Computed values

The N-Al pair (N_C–Al_C) in C (carbon) [Fd3̄m] (charge +1, spin 1/2, about Cs symmetry, nucleus: C with 4 C at 1.52 to 1.55 Å, 2.36 Å from the atom with the most spin, mean of 2 alike, the lower in isotropic coupling's size of 2 such) was studied in r2SCAN on HSE06 geometries (remark: probably depends on the cell's size; in a test radical the isotropic part was over 25% off the all-electron value), where its isotropic ¹³C hyperfine coupling constant equals 7.17 MHz and its dipolar ¹³C hyperfine coupling constant T (A∥ = a_iso + 2T) equals 2.90 MHz. Within DD-PBE0 on HSE06 geometries, the B-Al pair (B_C–Al_Si) in 3C-carborundum [F4̄3m] (3C polytype, charge -1, spin 1/2, about C3v symmetry, nucleus: C with 3 Si at 1.85 to 1.86 Å and 1 Al at 1.96 Å, 3.29 Å from the atom with the most spin, mean of 3 alike) is found to have an isotropic ¹³C hyperfine coupling constant of 11.1 MHz, a dipolar ¹³C hyperfine coupling constant T (A∥ = a_iso + 2T) of 4.08 MHz and a local spin population from Voronoi analysis of 0.037 electrons.